First-principles data

C₁₈H₁₀Cl₄N₂ (space group P-1) | r2SCAN+rVV10 | ΔE_hull 303 meV per atom | energy of cohesion 5.23 eV atom⁻¹ | crystallographic density Dx 1.68 g/cc
Dy(H₂PO₂)₃ (space group C2/m) | r2SCAN+rVV10 | m*e (∥ layers) 1.2 m0 | density-of-states mass of conduction electrons 2.0 m0 | NC (300 K) 7.3e+19 cm⁻³ | ΔE to next CB 0.09 eV | hole mass 4.5 m0 | effective mass of holes within the layers 5.5 m0
Sc₂MgMnC (space group P4/mmm) | r²SCAN | bulk modulus B 90 GPa
Sc₆Pd₅Al (space group Cmmm) | r²SCAN | average QTAIM charge of Sc 1.56 e | average QTAIM charge of Pd -1.72 e | average QTAIM charge of Al -0.75 e
VPdB (space group Cmcm) | r²SCAN | ε2 at 0.5 eV excluding the intraband (Drude) term 59 | ε2 at 0.75 eV excluding the intraband (Drude) term 35 | ε2 at 1 eV excluding the intraband (Drude) term 33 | ε2 at 1.25 eV excluding the intraband (Drude) term 33 | ε2 at 1.5 eV excluding the intraband (Drude) term 31 | ε2 at 2 eV excluding the intraband (Drude) term 28
C15 LuFe2 (space group Fd-3m) | r²SCAN | number of electrons in occupied 5d states per Lu atom 2.4 | occupied Lu 5d band center relative to the Fermi level -1.83 eV | number of electrons in occupied 4f states per Lu atom 14 | occupied Lu 4f band center relative to the Fermi level -3.94 eV | number of electrons in occupied 3d states per Fe atom 6.8 | occupied Fe 3d band center relative to the Fermi level -1.92 eV
Cd₂ScPaO₆ (space group R3) | r2SCAN + SOC | valence-band spin splitting 130 meV | conduction-band spin splitting 0.00 meV
MoCr5Ge2 (space group P-4m2) | r²SCAN | number of electrons in occupied 4d states per Mo atom 5.4 | occupied Mo 4d band center relative to the Fermi level -3.16 eV | number of electrons in occupied 3d states per Cr atom 5.2 | occupied Cr 3d band center relative to the Fermi level -2.26 eV | number of electrons in occupied 4s states per Ge atom 1.2 | occupied Ge 4s band center relative to the Fermi level -10.36 eV
MgZr3Co4 (space group R-3m) | r²SCAN | number of electrons in occupied 4d states per Zr atom 3.3 | occupied Zr 4d band center relative to the Fermi level -2.27 eV | number of electrons in occupied 3d states per Co atom 7.9 | occupied Co 3d band center relative to the Fermi level -1.94 eV
YCo₂Ga₅ (space group Immm) | r²SCAN | closest Co–Ga contact distance 2.26 Å | closest Y–Co contact distance 3.21 Å
ordered Au₂Ga₀.₅Al₀.₅ (space group P4/mmm) | r²SCAN | density of states at the Fermi level 0.26 per eV per atom
SrIr₁₂B₆ (space group R-3m) | r²SCAN | worst-axis resistivity scaling figure of merit ρ0 × λ 16.6 ×10⁻¹⁶ Ω m²